Simulation summary

According to r2SCAN meta-GGA, Zr3Ni4Ge2Si2 (#71) has a formation energy of -0.87 eV/atom. At the PET-MAD-S 1.6 (machine-learned potential) level, PbCdSn2Se4 (#2) shows a formation energy of -0.53 eV/atom. According to r2SCAN meta-GGA, BeHgSnSe4 (#82) has a formation energy of -0.49 eV/atom. According to r2SCAN meta-GGA, MnFe5PtCo (#38) (remark: doubtful: it includes the strain energy of another functional's geometry) has a formation energy of -0.13 eV/atom. According to HSE06+D3(BJ), CuSnBi (#166) has a formation energy of 0.07 eV/atom. According to SCAN, MnRh4CuGa2 (#123) (remark: doubtful: it includes the strain energy of another functional's geometry) has a formation energy of -0.53 eV/atom. According to MS-PBEl, HfIrIn5 (#123) (remark: doubtful: it includes the strain energy of another functional's geometry) has a formation energy of -0.16 eV/atom. At the DFT-LDA level, Ge4SOTe2 (#42) (remark: doubtful: it includes the strain energy of another functional's geometry) shows a formation energy of -0.28 eV/atom. According to r2SCAN meta-GGA, Co4Cu (#166) has a formation energy of 0.03 eV/atom. According to SevenNet-l3i5 (machine-learned potential), Sr2HfPt4Ga3 (#115) has a formation energy of -0.89 eV/atom. At the DFT (PBEsol) level, InB2N2P (#156) shows a formation energy of -0.05 eV/atom. According to DFT (PBEsol), MoRhCu4 (#216) has a formation energy of 0.12 eV/atom.